First-principles data

crystal & case & theory & remark & energy change on co-adsorbing the two unreacted molecules (negative means bound) [eV] \\
\hline
amorphous SiO$_2$ terminated by -OSi(CH₃)₃ at 2.1 nm⁻² and -OH at 2.1 nm⁻² & etch step (*O)3Si(OH) + HF(g) + NH3(g) → (*O)3SiF + H2O(g) + NH3(g) (HF replacing OH, with NH3 as the proton's relay), initial d(Si-O) = 1.60, 1.61, 1.62, 1.65 Å at the reacting Si, 1.62 Å bond broken, cell area 1.45 nm² & HSE06-D3(BJ)//r²SCAN+rVV10 & not checked against measurements; a proton is already shared or passed in the adsorbed state; one patch of a glass that a learned potential made; one site of one small amorphous model & -1.40 \\